DFT results

Calculations on Zr3BBi in #63 with r²SCAN yield a R(450 nm) of 45 %, a R(550 nm) of 46 %, a R(633 nm) of 49 % and a R(650 nm) of 48 %.
Calculations on AgIn4Ga in #140 with r²SCAN yield a worst-axis ρ0λ of 13.8 ×10⁻¹⁶ Ω m².
With r2SCAN+rVV10, we obtain for C4H4N6O4 in #14 a first-neighbor distance r(H–N) of 1.01 angstrom, a first-neighbor distance r(O–N) of 1.23 angstrom and a first-neighbor distance r(C–N) of 1.31 angstrom.
Calculations on Ru2GaP in P4/mmm with r²SCAN yield a ΔEf of -0.40 eV/atom.
With r²SCAN, we obtain for K3SbO3 in #198 a magnitude of the O quadrupole coupling constant of 4.70 MHz and a highest-frequency O NQR line of 1.40 MHz.
With r2SCAN+rVV10, we obtain for NaBi2Cl7 in #2 an effective mass of holes at 11° to the b-axis of 1.5 m_0, a hole effective mass at 18° from the normal to the ab plane of 4.5 m_0 and an effective hole mass along a direction 20° from the a axis of 13 m_0.
Experimentally, MnAl (τ (L1_0), P4/mmm) has a density of 5.2 g/cm³. Calculations on MnAl in #141 with r²SCAN (remark: elastically unstable) yield a density of 4.88 g/cm^3.
With r²SCAN, we obtain for InGaTeO6 in #163 a dE_g/dP of 53.3 meV/GPa, a computed volumetric deformation potential of the energy gap of -9.11 eV, a computed direct band gap deformation potential ∂Eg,dir/∂ln V of -9.59 eV and a modulus of hydrostatic compression of 171 GPa.